Calculated properties

| formula | symmetry | system | functional | result |
|---|---|---|---|---|
| Nd$_3$Zn$_2$Cl$_2$ | I4/mmm, #139 | - | r²SCAN+rVV10 | shear modulus 25 GPa; elastic modulus 67 GPa |
| NiTh(BO3)2 | R-3 | (10-17) surface | r²SCAN+U | surface energy σ 1.02 J m-2 |
| Ta$_2$NbW$_6$Os | P4/mmm, #123 | (110) slab | r2SCAN | electron work function 4.73 eV |
| cubic K$_2$Sn$_2$O$_3$ | - | - | the study of doping limits (r²SCAN+rVV10, against HSE06's band edges) | E$_F$ − E$_V$ at the p-type doping limit -1.19 eV; E$_{CBM}$ − E$_{pin}$ for n-type doping 0.13 eV |
| MnHfO$_3$ | Pba2, #32 | - | r²SCAN+U | volume 12.4 A^3/atom |
| TiCo$_6$Ge$_6$ | P6/mmm, #191 | (11$\bar{2}$1) slab | r2SCAN | surface energy σ 1.71 J m-2 |
| BiBO3 | P21/c | - | r2SCAN | formation energy -1.98 eV per atom |
| NaInN | P6$_3$/mmc, #194 | - | r2SCAN | formation energy -0.05 eV per atom |